sodium aluminium hydride(001) slab (I4<sub>1</sub>/a), terminated by 2 H over NaAl, from the bulk band edges; HSE06; electron affinity: 1.39 eV
CaZrGeO5 (P-1), (110) surface, ending in 2 O over O, from the bulk band edges; HSE06; electron affinity: 2.46 eV
AgCuHgSiSe<sub>4</sub>(103) slab (I-4), terminated by Se over Si, from the bulk band edges; HSE06; electron affinity: 4.95 eV
BaNi4O8 (R-3m), (01-15) surface, ending in 2 O over 2 Ni, from the bulk band edges; r2SCAN; electron affinity: 5.73 eV